Formula	Symmetry	Method	Remark	Formation energy from the elements [eV/atom]
TaWSe4	P-6m2	PET-OMat-S (machine-learned potential)	doubtful: it includes the strain energy of another functional's geometry	-0.65
ordered InSbSe₁.₅Te₁.₅	Cm, monoclinic	r²SCAN+rVV10	doubtful: it includes the strain energy of another functional's geometry	-0.32